Simulation summary

* Ni$_2$GaP, (010)-cut slab, ≈8-Å-thick layer with the outermost P substituted by Sb, indices in the ordered crystal's lattice basis: DFT (LDA) computed band gap 0.0 eV
* trigonal SrRhCoO$_6$ in P312, Rh$_{\mathrm{i}}^{0}$ center, 27 atoms/cell: optB88-vdW DOS within ~0.4 eV of E$_F$ 0.661 states/eV per atom, spin polarisation near the Fermi level -7.18 %, net μ$_{spin}$ per cell 1.15 μB, largest local magnetic moment (spin contribution) 0.227 μB
* Pt4NiAu in P4/mmm, neutral Pt vacancy (next to 4 Au and 8 Pt), 24-atom cell: DFT-PBEsol DOS within ~0.4 eV of E$_F$ 1.234 states/eV per atom, spin polarisation near the Fermi level -15.07 %, net μ$_{spin}$ per cell 5.318 μB, largest local magnetic moment (spin contribution) 0.880 μB
* Co3Zn in P4/mmm, (110) surface, 3.6 Å film: DFT-PBEsol computed band gap 0.0 eV
* monoclinic Fe$_4$Pd$_3$Ni(010) slab in C2/m, 4.1 Å thin film: DFT (r2SCAN) net magnetic moment μ 1.8 Bohr magnetons per atom
* monoclinic Cd$_5$ZnS$_4$TeSe in Pm: hybrid DFT (HSE06) average volume per atom 27 Å³ per atom
* ZnPo in F-43m, (110) surface, 15.5 Å film: DFT-PBEsol surface formation energy 0.3 J/m²
* hexagonal BaMgCu in P$\bar{6}$2m: DFT-PBEsol average volume per atom 27 Å³ per atom